First-principles data

1. monoclinic Sc2GaAlN4 [C2/m, monoclinic]: r²SCAN+SOC (remark: doubtful) electron effective mass 0.46 m_e
2. Ga2TeSe [Pnma], sheet, 2 layers: DFT (LDA) (remark: doubtful: the result may have an error that comes from the set-up or the analysis) electron effective mass 0.19 m_e